Computed values

Compound; Space group; Method; Result
HfMnO6Sr2; C2/m, no. 12; r2SCAN+U; "electron density of states mass 2.3 m_e; effective density of conduction states at 300 K 8.7e+19 per cm³; distance to the next conduction band of its spin 0.01 eV; hole mass 2.1 m_e; hole density of states mass 5.3 m_e; effective density of valence states at 300 K 3e+20 per cm³"
CeFN; P4/nmm, no. 129; DFT-r2SCAN; "electron density of states mass 39 m_e; effective density of conduction states at 300 K 6.2e+21 per cm³; distance to the next conduction band 0.00 eV; hole mass 1.7 m_e; hole density of states mass 6.0 m_e; effective density of valence states at 300 K 3.7e+20 per cm³"
C32H32N6O2; P-1, no. 2; r2SCAN+rVV10; "electron density of states mass 10 m_e; effective density of conduction states at 300 K 8.5e+20 per cm³; distance to the next conduction band 0.00 eV; hole density of states mass 14 m_e; effective density of valence states at 300 K 1.4e+21 per cm³; distance to the next valence band 0.57 eV"
AgPbScF6; P-31c; DFT-r2SCAN; "electron density of states mass 0.79 m_e; effective density of conduction states at 300 K 1.8e+19 per cm³; distance to the next conduction band 0.59 eV; hole mass 22 m_e; hole density of states mass 18 m_e; effective density of valence states at 300 K 1.9e+21 per cm³"
MnO6PbPu; P-31c, no. 163; DFT-r2SCAN; "electron density of states mass 12 m_e; effective density of conduction states at 300 K 1.1e+21 per cm³; distance to the next conduction band of its spin 0.00 eV; distance to the conduction bottom of the other spin 0.67 eV; hole mass 11 m_e; hole density of states mass 11 m_e"
F6FrRe; R-3m, no. 166; DFT-r2SCAN; "electron density of states mass 5.7 m_e; effective density of conduction states at 300 K 3.4e+20 per cm³; distance to the next conduction band of its spin 4.21 eV; distance to the conduction bottom of the other spin 0.82 eV; hole mass 44 m_e; hole density of states mass 17 m_e"
SrCr2(P2O7)2; P-1; r2SCAN+U; "electron density of states mass 1.8 m_e; effective density of conduction states at 300 K 5.9e+19 per cm³; distance to the next conduction band of its spin 0.36 eV; distance to the conduction bottom of the other spin 1.07 eV; hole mass 3.5 m_e; hole density of states mass 3.8 m_e"
BeTe2Zn; Pmn21, no. 31; r2SCAN+rVV10; "electron density of states mass 1.4 m_e; effective density of conduction states at 300 K 4e+19 per cm³; distance to the next conduction band 0.00 eV; hole mass 0.47 m_e; hole density of states mass 0.65 m_e; effective density of valence states at 300 K 1.3e+19 per cm³"